{"formula": "PtCd", "sg": "P4/mmm", "xc": "OFR2", "atomic volume [Å3/atom]": 16.8}
{"formula": "Hf3Te2", "sg": "I4/mmm", "case": "uniaxial strain ε = +4.5% along [100]", "xc": "r2SCAN+rVV10", "atomic volume [Å3/atom]": 25.1}
{"formula": "CdSnS2", "sg": "R-3m", "xc": "PET-OMat-S (machine-learned potential)", "atomic volume [Å3/atom]": 22.9}
{"formula": "NbMo2C2", "sg": "R-3m", "xc": "HISS", "atomic volume [Å3/atom]": 11.6}
{"formula": "Cu2Al3", "sg": "P-3m1", "xc": "PET-MAD-S 1.6 (machine-learned potential)", "atomic volume [Å3/atom]": 14.6}
{"formula": "HfNb", "sg": "Cmmm", "xc": "PET-OMAD-S (machine-learned potential)", "atomic volume [Å3/atom]": 19.2}
{"formula": "Pt4Al3Ga", "sg": "Im-3m", "xc": "vdW-DF3-opt2", "atomic volume [Å3/atom]": 14.6}
{"formula": "Mg2LaNbO6", "sg": "I4/m", "xc": "DFT-PBEsol", "atomic volume [Å3/atom]": 13.7}
{"formula": "Ta2MoN3", "sg": "R32", "case": "uniaxial strain ε = +1% along [0001]", "xc": "PET-MAD-S 1.6 (machine-learned potential)", "atomic volume [Å3/atom]": 10.6}
{"formula": "Rb2ZrBr6", "sg": "Fm-3m", "xc": "rev-vdW-DF2", "atomic volume [Å3/atom]": 33.7}
{"formula": "Pd5Al", "sg": "P4/mmm", "xc": "DFT-HSE06", "atomic volume [Å3/atom]": 14.7}
{"formula": "LaScCu2", "sg": "Fm-3m", "xc": "DFT-PBEsol", "atomic volume [Å3/atom]": 20.1}
{"formula": "Ba2GaO4", "sg": "I4/mmm", "xc": "DFT-r2SCAN", "atomic volume [Å3/atom]": 15.3}
{"formula": "CdTiTa", "sg": "P4/nmm", "xc": "DFT-r2SCAN", "atomic volume [Å3/atom]": 18.6}
{"formula": "RbKZrF6", "sg": "P312", "xc": "DFT-r2SCAN", "atomic volume [Å3/atom]": 20.9}
{"formula": "Hg5Se4Te", "sg": "R3m", "case": "+2.4% uniaxial strain along [0001]", "xc": "DFT-PBEsol", "atomic volume [Å3/atom]": 30.2}